Computed values

- HoPtSb (space group F-43m): r2SCAN meta-GGA density 11.40 g/cm³, energy above competing phases -194 meV/atom
- Ca2Hf3O8 (space group C2/m): r2SCAN0 electronic permittivity 3.30, lowest optical vibration at Γ 93 cm⁻¹, highest vibration at Γ, with the longitudinal shift 696 cm⁻¹
- Hf2AlN MAX phase: HSE06 hybrid DFT formation energy -1.13 eV/atom
- MgCdSe2 (space group I-42d), temperature: 300: r2SCAN+rVV10 lattice thermal conductivity along c at 300 K by the Boltzmann equation in r2SCAN 5.17 W/(m K)